Calculations on orthorhombic Br4KPdRb in #47 with HSE yield a longest center-to-vertex distance in the K coordination polyhedron of 3.471 Å.
With r²SCAN, we obtain for monoclinic AgKO2 in #15 (biaxially strained by +0.5% in the (001) plane) a longest center-to-vertex distance in the K coordination polyhedron of 2.948 Å and a strain perpendicular to the (001) plane of -0.154 %.
Calculations on orthorhombic AlK3P2 in #72 (biaxially strained by +0.8% in the (001) plane) with r²SCAN yield a longest center-to-vertex distance in the K coordination polyhedron of 3.871 Å and a strain perpendicular to the (001) plane of -0.367 %.
Calculations on orthorhombic K2LiNaSSe in #25 (biaxially strained by -1% in the (100) plane) with r²SCAN yield a longest center-to-vertex distance in the K coordination polyhedron of 3.476 Å and a strain perpendicular to the (100) plane of 0.624 %.
Calculations on monoclinic BrClH2K4 in #10 (P = 8 GPa) with r²SCAN yield a longest center-to-vertex distance in the K coordination polyhedron of 2.984 Å and a ΔV/V of -25.91 %.
With HSE, we obtain for monoclinic K2O5S2 in #11 (biaxially strained by -2.25% in the (001) plane) a longest center-to-vertex distance in the K coordination polyhedron of 3.145 Å and a strain perpendicular to the (001) plane of 4.039 %.